Within LDA, NiP (No. 63) (remark: doubtful: the average over energy may be far from the value at the Fermi level itself, and can even change the other way) is found to have a density of electronic states g(E) within roughly 0.2 eV on either side of the Fermi level of 0.413 states/eV per atom. Ti4Co3Cu (No. 47) was studied in PBEsol, where its density of electronic states g(E) within roughly 0.2 eV on either side of the Fermi level equals 1.077 states/eV per atom, its spin polarisation in the vicinity of the Fermi level equals 7.11 % and its maximum spin magnetic moment on a single atom equals 0.364 μB. B8 AlP (under 4 GPa pressure) was studied in HSE12s, where its density of electronic states g(E) within roughly 0.2 eV on either side of the Fermi level equals 0.096 states/eV per atom. Zr2Si (No. 140) was studied in LDA, where its density of electronic states g(E) within roughly 0.2 eV on either side of the Fermi level equals 0.518 states/eV per atom.